First-principles data

Si-centred dangling bond with mixed Si₂O back-bonding near SiO2 on Si-strained Si0.75Ge0.25(001), 0.7 Å into the Si0.75Ge0.25 from interface 2, total charge -1, reaction: Si-H → bare Si + H in a nearby bond by HISS (remark: one path at one site in one model; more than one step, with one saddle converged; the same calculation in HSE06 missed its lab check) → energy of the transition state relative to the neutral passivated site alone and an electron at the conduction edge of Si0.75Ge0.25 3.44 eV